DFT results

SevenNet-0 (machine-learned potential) gives Ti5Co4Ag (space group P4/mmm) (remark: without LO-TO splitting) a highest Γ-point phonon frequency of 235 cm^-1.
r²SCAN predicts that LaZr2Ge (space group Cmcm) has an incompressibility of 64 GPa.
WC predicts that La₂AsN (space group No. 227) (remark: doubtful: it includes the strain energy of another functional's geometry) has an energy relative to the ordered P4/mmm structure of -231.8 meV atom⁻¹.
r²SCAN predicts that ordered In₀.₇₅Ga₀.₂₅Bi (space group No. 166) (lattice fixed to that of In₃GaSb₄) has an average nearest-neighbor distance of 2.978 Å and a ⟨d⟩ from the Bi site to its 6 NNs of 3.004 Å.